Simulation summary

BaLa2Ta2N6 in I4/mmm, at 600 K
functional: r²SCAN
third-order force as a percentage of the second-order force for classical thermal displacements: 19
four-phonon percentage of the total scattering rate of heat-carrying phonons: 21
coherences' conductivity κC as a percentage of total lattice thermal conductivity: 16